Computed values

According to MACE-MPA-0 (machine-learned potential), Pd2NiIr5Si8 (Cm) has a volume of 14 Å³/atom.